gas-phase dissociation nBuNH2⁺ → nPr + CH2NH2⁺, parent molecule: butylamine by ωB97M-V//ωB97X-D3(BJ) (remark: not checked against measurements) => E_diss at 0 K 1.10 eV
bare Ru(0001), band of the in-plane vibration of H bonded to three Ru (the higher in wavenumber of 2 such; one mode per cell) at the reacting site before the step NMe2* + H* → HNMe2 (earlier: HNMe2 dissociates at a bond to H), 1.0 nm² cell by rev-vdW-DF2 (remark: not checked against measurements) => integrated IR absorption intensity per cell, polarised along the surface normal 0.1 km/mol
gas-phase ion-pair formation e⁻ + RhCp(CO)(PH3) → RhCp(PH3)⁻ + CO⁺ + e⁻ by r2SCAN-D4//ωB97X-D3(BJ) (remark: not checked against measurements) => Eth (thermochemical, 0 K) 15.50 eV
transition state of the gas-phase reaction HfCpCl3 + Si(NH2)4 → Hf(NH2)Cl3 + Si(NH2)3(cyclo[CHCHCHCHCH]), singlet path, step 1 of 2; second reactant: a molecular model of an amino group; surface modeled: silicon nitride by ωB97X-D3(BJ) (remark: another of the model's groups binds in the highest saddle, which may lie too low) => modulus of the imaginary frequency ω‡ 147 cm-1, d(Hf–N) of the additional bond between the reactants 2.34 Å, Mayer bond index of the additional Hf–N bond joining the two reactants 0.48, d(C–Si) of the additional bond between the reactants 2.57 Å, Mayer bond index of the additional C–Si bond joining the two reactants 0.26, Σq_Hirshfeld (atoms of reactant 1) -0.22 e
gaseous MoCp2H2⁻, doublet, anion of: bis(cyclopentadienyl)dihydridomolybdenum by ωB97X-D3(BJ) (remark: the ion is at best metastable) => ∠H–Mo–H 73 °
gaseous bis(trimethylsilyl)tellurium (Te(SiMe3)2), Te atom (bonded to 2 Si), gas phase, single molecule by r2SCAN+rVV10 => length of the Te–Si bond 2.52 Å
amorphous HfO2 surface bearing 6.7 OH groups per nm², reaction O-H* + HfCp2Me2 → O-Hf(C5H5)Me2* + CpH (HfCp2Me2 = bis(cyclopentadienyl)dimethylhafnium) at a full inhibitor layer of bis(dimethylamino)dimethylsilane (bound by SiMe2(NMe2)2 + H* → SiC4H12N* + C2H7N; 1.7 per nm²), less one molecule per cell,, 1.19 nm² slab cell, gas phase at 10 Pa by transition-state theory on ωB97M-V//r2SCAN+rVV10 (remark: not checked against measurements; from a constrained structure, not a true saddle; one patch of a glass that a learned potential made; with estimated vibrations) => log10(k/s⁻¹) from the adsorbed state at 250 °C -9.9
(0001) surface of rhenium carrying 8.6 O per nm² on the terrace, etch step *ReO2 + *O → ReO3(g) (the Re is an adatom, and takes O from the terrace), 1.05 nm² slab cell by r2SCAN+rVV10 (remark: not checked against measurements; the open-shell product is less sure) => net reaction energy after product desorption 5.17 eV, ΔE_des of the gaseous product 4.32 eV, E_des of the product from its lowest-energy adsorbed state found 4.41 eV